[HISS] Ga dangling bond (backed by two As and one O) with Ge in place of the Ga near the interface of Al2O3 on Ga-terminated GaAs(001), d = 0.7 Å into GaAs, measured from interface 1 (Al₂O₃ on the upper, cation-terminated (001) face of GaAs) (remark: one site in one model; shallow levels aren't counted): lowest-energy charge state with the Fermi level at the GaAs valence band edge = 1 e, stable charge state at the CBM of GaAs = 0.00 e